| crystal | case | functional | mean F–Si distance over 2 neighbors of the defect F atom in a 96-site cell with one k-point [Å] | net spin magnetic moment [Bohr magnetons] |
|---|---|---|---|---|
| 4H-silicon carbide | F–vacancy defect pair (F_C–Va_C), 4H, q = +2, C1 defect symmetry | r²SCAN | 1.908 | 1 |